Simulation summary

| Formula | Space group | Case | Theory | Result |
|---|---|---|---|---|
| In3GaAlSb5 | Imm2 | - | PET-OMAD-S (machine-learned potential) | wavenumber of the lowest-lying optical phonon at the Brillouin zone centre (negative if imaginary) 37.65 cm⁻¹; lattice thermal conductivity at 300 K, averaged over x, y and z 7.648 W/mK; average κ$_{L}$ at 300 K (isotopically pure) 7.690 W/mK |
| tetragonal RhZr$_{2}$Mg | P4mm | at 6 GPa | PBEsol | wavenumber of the lowest-lying optical phonon at the Brillouin zone centre (negative if imaginary) 136.9 cm⁻¹ |
| orthorhombic CdSc$_{2}$ | Cmcm | - | PBEsol | wavenumber of the lowest-lying optical phonon at the Brillouin zone centre (negative if imaginary) 46.10 cm⁻¹ |
| orthorhombic ordered Sn$_{0.25}$Ge$_{0.25}$Si$_{0.5}$O$_{2}$ | Immm | - | PBEsol | wavenumber of the lowest-lying optical phonon at the Brillouin zone centre (negative if imaginary) 131.8 cm⁻¹; average high-frequency dielectric constant 4.045; lattice thermal conductivity at 300 K, averaged over x, y and z 22.27 W/mK; average κ$_{L}$ at 300 K (isotopically pure) 23.07 W/mK; polarization-averaged long-wavelength refractive index 2.011 |
| hexagonal ordered Sc$_{2}$In$_{0.5}$Al$_{0.5}$ | P-6m2 | - | BEEF-vdW | wavenumber of the lowest-lying optical phonon at the Brillouin zone centre (negative if imaginary) 71.57 cm⁻¹ |
| KSeO2F | P21/m | +1.6% uniaxial strain along [100] | MACE-MPA-0 (machine-learned potential) | wavenumber of the lowest-lying optical phonon at the Brillouin zone centre (negative if imaginary) 38.98 cm⁻¹ |
| cubic GaFeSi | F-43m | - | PET-OMat-S (machine-learned potential) | wavenumber of the lowest-lying optical phonon at the Brillouin zone centre (negative if imaginary) 227.7 cm⁻¹ |
| tetragonal AlPdCaSi$_{2}$ | I-4m2 | +2.4% biaxial strain in the (100) plane | r2SCAN | wavenumber of the lowest-lying optical phonon at the Brillouin zone centre (negative if imaginary) 76.04 cm⁻¹ |